crystal, space group, theory, calculated band gap [eV]
ordered Ba0.25Sr0.5Ca0.25O, "Cmmm, no. 65", B3LYP, 4.61